Formula	Space group	System	Method	Remark	Surface energy γ [J/m²]
galena (lead(II) sulfide)	Fm-3m	(110) face, 8.5 Å thick	DFT (PBE)	-	0.26
full-Heusler Co2ZrGa (110)	-	4.2 Å thick	r2SCAN meta-GGA	doubtful: it includes the strain energy of another functional's geometry	1.86